{"formula": "Ge4PdPt2", "sg": "R-3m", "xc": "DFT-r2SCAN", "atomic volume [A^3/atom]": 17.6}
{"formula": "Ag2GeS2Se(1 1 0) surface", "sg": "Cmc2_1", "case": "18.0 Å thick film", "xc": "DFT-HSE06", "mean nearest-neighbour distance [Å]": 2.328, "film thickness (nucleus to nucleus) [Å]": 17.10, "shortest interatomic contact [Å]": 2.130}
{"formula": "MgPd3In3", "sg": "R-3m", "case": "neutral In vacancy, 28-atom cell", "xc": "DFT-r2SCAN", "density of states within about 0.4 eV of the Fermi energy [states/eV per atom]": 0.386}
{"formula": "Co2O7P2", "sg": "C2/m", "xc": "DFT-PBEsol", "largest atomic spin magnetic moment [μ_B]": 2.567}
{"formula": "Al2Ga2N2PSb", "sg": "Amm2", "xc": "DFT-PBEsol", "atomic volume [A^3/atom]": 16.5}
{"formula": "2H-Se2V", "sg": "P6_3/mmc", "xc": "r2SCAN+D3(BJ)", "a-axis lattice constant [Å]": 3.331, "c [Å]": 12.67}
{"formula": "triclinic CaGe2O5", "case": "substitutional W on the Ca site, 1/4 substitution", "xc": "DFT (LDA)", "remark": "doubtful: the moment doesn't fit the electron count, so bands are partly filled on this k-mesh", "computed largest energy gap near the Fermi level [eV]": 2.237, "computed E_LUMO − E_HOMO [eV]": 0.000}
{"formula": "SiO2", "case": "(10-11) film, about 14 Å thick, with Se for the outermost O", "xc": "N12", "computed energy gap [eV]": 1.39}